DFT results

Crystal  Space group  Case  Theory  Result
MgRh2Ga  Fm-3m  (110) surface  r2SCAN  specific surface energy 1.8 J m⁻²
Mo3Li2S4  P1, no. 1  -  r²SCANh  net magnetic moment μ 0.0 μB/atom
AlRe3Sc2  P63/mmc, no. 194  -  r2SCAN  net magnetic moment μ 0.0 μB/atom
Zr2HTe  P4/nmm, no. 129  -  r²SCAN+rVV10  mean atomic volume 19 Å³ per atom
AuGe6P6  C2/m, no. 12  (001) slab  r2SCAN  workfunction 4.2 eV
TaWSi3P  Amm2  (010) surface  r2SCAN  specific surface energy 2.1 J m⁻²
YBC  Cmcm  -  PBEsol  heat of formation -0.5 eV per atom
Pt5Si3  Pbam  -  r2SCAN  mean atomic volume 15 Å³ per atom